KLaHfO4 (space group P4/nmm), on the lattice of KLaTiO4 by r2SCAN meta-GGA → calculated minimum direct band gap 3.784 eV
KScO2 (space group R-3m), +1.5% uniaxial strain along [1-100] by DFT-LDA → lowest Γ-point phonon frequency excluding acoustic modes (imaginary reported as negative) 136.6 cm^-1
cubic perovskite YAlO3 by GW (G0W0@PBE) → calculated minimum direct band gap 5.254 eV
TaC (space group F-43m) by DFT (PBE) (remark: doubtful: it includes the strain energy of another functional's geometry) → ΔE relative to the B1 phase 516.0 meV atom⁻¹